Calculated properties

We ran a collision-limit estimate on PBE0-D3(BJ) with Lindemann falloff on the gas-phase reaction Ru(C2H5)Cp(CO)2 → RuCp(CO)2 + C2H5 (remark: not checked against measurements) and found that its log10 of an upper bound on the rate constant in s⁻¹ (300 °C, in 100 Pa of N2) is 1.0.
We ran harmonic transition-state theory on optB88-vdW//rev-vdW-DF2 on AlH₂* + CuCl* → AlH₂Cl* + Cu* on θ-CuAl₂(001) (Al termination) (remark: the same calculation in rev-vdW-DF2 missed its lab check on barriers; the surface itself rearranges; the saddle is only one stage's, and another may be higher; DFT didn't follow the whole path) and found that its log10 of the backward rate constant in s⁻¹ (300 °C, per site at unit coverages) is 9.6.